DFT results

Crystal & Space group & System & Method & Result \\
\hline
Sn$_4$Pd$_2$Pr & Pnma, orthorhombic & (101)-oriented surface & r2SCAN+rVV10 & electron work function 4.37 eV \\
NiGaCrO$_4$ & P4$_1$22 & - & r2SCAN+U & formation enthalpy -2.03 eV atom⁻¹ \\
BiMgO3 & R3 & - & r2SCAN meta-GGA & lattice thermal conductivity along the most conductive direction at 300 K (BTE, r2SCAN) 3.61 W/(m K) \\
RaCaF$_4$ & Cmc2$_1$ & - & r2SCAN+rVV10 & formation enthalpy -4.15 eV atom⁻¹ \\
Sc$_2$GeO$_5$ & Amm2 & - & r2SCAN meta-GGA & hydrostatic charge constant (d$_h$) 2.1 pC/N; lowest principal piezoelectric d coefficient (E ∥ polar axis) -0.81 pC/N; maximum shear-mode piezoelectric charge coefficient 31.5 pC/N; maximum thickness-shear electromechanical coupling coefficient k² 17.3 % \\
Ga4GeSb2Se & I-4 & - & r2SCAN with independent particles and G0W0's gap, where absorption reaches 1 per μm & optical absorption edge taken at α = 1 μm⁻¹ 0.90 eV \\
Mn7Co & Im-3m & - & r2SCAN meta-GGA & ρ$_{calc}$ 6.61 g/cm3; energy relative to the most stable decomposition products 66 meV/atom; energy of cohesion 3.44 eV atom⁻¹; Fermi-level density of states 0.85 per eV per atom \\
Y6Tl2C & Fm-3m & - & r2SCAN meta-GGA & K$_0$ 60 GPa \\